{"compound": "MeSO3H adsorbed on bare TiN(100)", "system": "undissociated, 0.86 molecules/nm²", "method": "vdW-DF2", "remark": "the same calculation in r2SCAN+rVV10 missed its lab check; at best metastable, as a reacted form is lower in r2SCAN+rVV10", "adsorption energy (negative if bound) [eV]": -0.76}
{"compound": "atomic O adsorbed on α-cristobalite SiO2(101) with 4.9 Si-CH3 per nm²", "system": "coverage 0.61 per nm²", "method": "ωB97M-V//r²SCAN+rVV10", "remark": "not checked against measurements; at best metastable, as a reacted form is lower in r2SCAN+rVV10", "adsorption energy (negative if bound) [eV]": -0.14, "adsorption energy (against half a free O2 molecule) [eV]": 2.54}
{"compound": "MoCl5 on Si(111) terminated by one CH3 group per surface Si atom", "system": "undissociated, 0.87 molecules/nm²", "method": "HSE06-D3//r²SCAN+rVV10", "remark": "not checked against measurements; the program warned about an electronic state; the gap nearly closes, so it's sensitive to the cell and method", "adsorption energy (negative if bound) [eV]": -0.80}
{"compound": "CH3* on Al/Rh-terminated RhAl(110)", "method": "r²SCAN+rVV10//rev-vdW-DF2", "remark": "the same calculation in rev-vdW-DF2 missed its lab check", "adsorption energy (negative if bound) [eV]": -1.90, "formation energy (against CH4(g) and H2(g)) [eV]": 0.44}
{"compound": "CH4 adsorbed at the fluorinated (-111) face of monoclinic HfO2, 18.3 F per square nanometre", "system": "undissociated, 0.76 molecules/nm²", "method": "r²SCAN+rVV10", "remark": "not checked against measurements; the surface is metastable, as it has a lower form", "adsorption energy (negative if bound) [eV]": -0.19}
{"compound": "WCl5 adsorbed on Si-terminated tetragonal WSi2(112) precovered with 14.5 Si per nm²", "system": "1.24 nm² cell", "method": "optB88-vdW//rev-vdW-DF2", "remark": "the same calculation in rev-vdW-DF2 missed its lab check on clean surfaces; the search may have missed a lower arrangement of the layer", "adsorption energy (negative if bound) [eV]": -2.93, "change in adsorption energy from the clean surface (positive if weaker) [eV]": -0.04}
{"compound": "AlHCl2 adsorbed on the Ir(111) surface", "method": "optB88-vdW//rev-vdW-DF2", "remark": "the same calculation in rev-vdW-DF2 missed its lab check; a bond is so stretched that an adsorbate may be little more than its pieces", "adsorption energy (negative if bound) [eV]": -3.00, "formation energy (against Al(s), HCl(g) and H2(g)) [eV]": -4.91}
{"compound": "MeNH2 adsorbed on bare NiAl(110)", "system": "undissociated, 1.08 molecules/nm²", "method": "r²SCAN+rVV10", "remark": "this method missed its lab check", "adsorption energy (negative if bound) [eV]": -1.18}
{"compound": "hydroxylated anatase TiO2(001) (4.7 terminal OH per nm²) with adsorbed InCl3", "system": "undissociated, 0.78 molecules/nm²", "method": "rev-vdW-DF2//r²SCAN+rVV10", "remark": "not checked against measurements; the real surface's reconstruction is left out; counts from the monomer, though the vapour can be largely dimers", "adsorption energy (negative if bound) [eV]": -1.49}
{"compound": "Al(CH3)3 on F-precovered Mo(110) (7.1 F/nm²)", "system": "lateral cell area: 1.12 nm²", "method": "RPBE//rev-vdW-DF2", "remark": "the same calculation in rev-vdW-DF2 missed its lab check on clean surfaces; the layer rearranges into a higher form than its reference, and a lower one may exist", "adsorption energy (negative if bound) [eV]": 0.22}
{"compound": "HNEt2 adsorbed on amorphous Al2O3 with 7.2 OH per nm²", "system": "coverage 0.90 per nm², intact", "method": "RPBE-D3//r²SCAN+rVV10", "remark": "not checked against measurements; one small patch, and a learned potential made the glass; the surface is metastable, as it has a lower form", "adsorption energy (negative if bound) [eV]": -1.39}
{"compound": "(CH3)3CNH2 adsorbed on Si-terminated hexagonal MoSi2(10-11)", "method": "RPBE//rev-vdW-DF2", "remark": "the same calculation in rev-vdW-DF2 missed its lab check", "adsorption energy (negative if bound) [eV]": -0.28, "formation energy (against CH4(g), NH3(g) and H2(g)) [eV]": 3.04}